Computed values

DD-PBE0 + transition-state theory with r²SCAN prefactors gives interstitial H in loosely packed, low-density amorphous InGaZnO4 (4.75 g/cm³) (168-atom sample no. 3) (remark: a learned potential made the glass; the activation energy is too high, to judge by measurements) a log10 of the defect's diffusivity in cm²/s (at 100 °C, Fermi level at the conduction band minimum, with trapping at charge -1) of -26.9, a log10 of the defect's diffusivity in cm²/s (at 200 °C, Fermi level at the conduction band minimum, with trapping at charge -1) of -21.6, a log10 of the defect's diffusivity in cm²/s (at 300 °C, Fermi level at the conduction band minimum, with trapping at charge -1) of -18.1 and a log10 of the defect's diffusivity in cm²/s (at 400 °C, Fermi level at the conduction band minimum, with trapping at charge -1) of -15.7.